According to DFT-r2SCAN, the (11-20) face of Pt2Zn4AlSi (P-6m2, No. 187) (8.4 Å thick) has an average distance from each atom to its closest neighbor of 2.476 Å, an extent of the slab's atomic coordinates along the surface normal of 6.554 Å and a minimum interatomic distance of 2.295 Å. According to DFT-PBEsol, Hg substituting for Al (site 2 of 6) in AgCu3Al6 (P3m1) (1 in 18) has a N(E) within ~0.4 eV of EF of 0.296 states/eV per atom. At the DFT-PBEsol level, the Fe_{Ba}^{×} defect in Ba2FeTaO6 (P4/mmm, No. 123) (30-atom cell, chemical potentials of the pure elements) (remark: not the ground state) shows an energy of formation of 5.99 eV. According to DFT-r2SCAN, the (100) face of Ti2Ga5 (P4/mbm, No. 127) (9.0 Å thick) has a computed VBM–CBM gap of 0.00 eV. At the vdW-DF3-opt1 level, the (100) surface of NbRu5 (Cmmm) (7.6 Å film) (remark: doubtful: the average over energy may be far from the value at the Fermi level itself, and can even change the other way) shows a N(E) within ~0.2 eV of EF of 1.415 states/eV per atom. According to HISS, orthorhombic perovskite BaTiO3 has a computed widest DOS gap near the Fermi level EF of 4.457 eV and a computed occupied-unoccupied gap of 4.457 eV. As measured, BaTiO3 (perovskite, P4mm) has a band gap of 3.3 eV (approximate). According to AM05, the (0001) face of Ag3Te (P63/mmc, No. 194) (9.5 Å thick) has a computed VBM–CBM gap of 0.00 eV. At the DFT-HSE06 level, the (100) surface of HfNb2Ga2 (P4/mbm) (17.5 Å film) (remark: doubtful: it includes the strain energy of another functional's geometry) shows a surface energy γ of 2.69 J/m2. At the MACE-MPA-0 (machine-learned potential) level, the Pd_{Sn} defect in L12 Pt3Sn (Pm-3m, No. 221) (1-in-8 replacement) shows a ΔE_sub of 1.61 eV. According to DFT-PBEsol, the P_{Te} defect (site 2 of 2) in Cu2CdSnSTe3 (Cm, No. 8) (1-in-12 replacement) has a N(E) within ~0.4 eV of EF of 0.290 states/eV per atom. At the DFT-PBEsol level, the v_{N}^{×} defect in CaInN (P4/nmm, No. 129) (supercell size: 24 atoms) shows a N(E) within ~0.4 eV of EF of 0.135 states/eV per atom. At the DFT-HSE06 level, the v_{Rh}^{×} defect in RhPd3Ge4 (Pm, No. 6) (32-atom cell, chemical potentials of the pure elements) (remark: doubtful: it includes the strain energy of another functional's geometry) shows an energy of formation of 2.38 eV. At the HSE06+D3(BJ) level, a neutral Ti vacancy (site 1 of 2) in ZrTi4Se10 (P-3m1) (45-atom cell) shows a N(E) within ~0.4 eV of EF of 0.210 states/eV per atom. At the HSEsol+SOC level, the (100) face of NbAu (Cmme, No. 67) (7.2 Å thick) (remark: doubtful: it includes the strain energy of another functional's geometry) shows a surface energy γ of 2.11 J/m2. According to SG4, Ag3AuIn8 (P422, No. 89) has a K0 of 71 GPa. At the DFT (LDA) level, a sheet of PbCdBr2I2 (C2/m) (2 layers) shows a valence band maximum below the vacuum level of 6.61 eV. At the DFT-PBEsol level, the (11-20) face of InBiTe2 (R-3m, No. 166) (4.5 Å thick) shows a valence band maximum below the vacuum level of 4.30 eV. According to DFT-r2SCAN, the P_{Te} defect in Sc6OsTe2 (P-62m, No. 189) (1-in-6 replacement) has a N(E) within ~0.4 eV of EF of 0.816 states/eV per atom. According to rVV10, a two-dimensional crystal of Sn2Ge2S3Se5 (Pm, No. 6) (2L) (remark: doubtful) has a valence band maximum below the vacuum level of 6.19 eV. At the vdW-DF3-opt1 level, the (001) surface of V3Ru (Cmcm) (6.3 Å film) shows a N(E) within ~0.2 eV of EF of 1.321 states/eV per atom. According to r²SCAN+rVV10, the Va_{Se}^{×} defect (next to 1 Mo and 2 V) in WMo2VSe8 (Pmm2, No. 25) (24-atom cell, chemical potentials of the pure elements) (remark: doubtful: it includes the strain energy of another functional's geometry) has an energy of formation of 2.45 eV. At the DFT-PBEsol level, CsBrF6 (R-3m, No. 166) (remark: doubtful) shows a directional harmonic mean hole mass ⟨1/mh*⟩⁻¹ of 3.278 m0. At the r²SCAN+SOC level, a neutral Au vacancy in Sr2Ca2Au (C2/m) (30-atom cell) shows a N(E) within ~0.4 eV of EF of 1.020 states/eV per atom. According to r²SCAN-L, MoRu2Ni2 (I4mm, No. 107) has a N(E) within ~0.4 eV of EF of 1.259 states/eV per atom.